Computed values

Task: estimate the PBEsol+U result for the (010) surface of Mg3Zn2O5 (space group Immm) (6.4 Å film) (remark: doubtful: it includes the strain energy of another functional's geometry).
Answer: surface formation energy 1.08 J m⁻²

Q: What does DFT (PBEsol) give for a (0001) slab of hcp technetium (4.4 Å thin film)?
A: The surface formation energy is 2.59 J m⁻².

Q: What does DFT (PBE) give for a (11-20) slab of GaInPSb (space group R3m, #160) (6.4 Å thin film)?
A: The surface formation energy is 0.33 J m⁻².

Q: What does DFT-LDA give for a (010) slab of Ag2Ni3Sn2 (space group Cm, #8) (6.0 Å thin film) (remark: doubtful: it includes the strain energy of another functional's geometry)?
A: The surface formation energy is 1.34 J m⁻².

Task: estimate the BLYP result for the (100) surface of TiNiGeSi (space group Pmn21) (7.7 Å film) (remark: doubtful: it includes the strain energy of another functional's geometry).
Answer: surface formation energy 0.65 J m⁻²

Q: What does LDA (VWN) give for the (001) surface of rock-salt RbBr (space group Fm-3m) (6.8 Å film) (remark: doubtful: it includes the strain energy of another functional's geometry)?
A: The surface formation energy is 0.15 J m⁻².

Q: What does DFT (PBE) give for the (010) surface of Sn2GeSeTe2 (space group P21/m) (6.5 Å film)?
A: The surface formation energy is 0.27 J m⁻².

Q: What does DFT (PBEsol) give for a (11-20) slab of hexagonal tungsten mononitride (space group P-6m2, #187) (5.7 Å thin film)?
A: The surface formation energy is 2.02 J m⁻².

Q: What does SevenNet-l3i5 (machine-learned potential) give for a (10-10) slab of barium chloride (BaCl2) (space group P-62m, #189) (6.9 Å thin film)?
A: The surface formation energy is 0.21 J m⁻².

Task: estimate the DFT-LDA result for a (110) slab of AlAsINa (space group Fmmm, #69) (11.7 Å thin film) (remark: doubtful: it includes the strain energy of another functional's geometry).
Answer: surface formation energy 0.35 J m⁻²

Task: estimate the DFT (PBE) result for a (11-20) slab of InO4ScZn (space group R3m, #160) (5.1 Å thin film) (remark: doubtful: it includes the strain energy of another functional's geometry).
Answer: surface formation energy 1.20 J m⁻²

Q: What does PBE+D3(BJ) give for a (10-10) slab of cinnabar cadmium telluride (17.0 Å thin film) (remark: doubtful: it includes the strain energy of another functional's geometry)?
A: The surface formation energy is 0.65 J m⁻².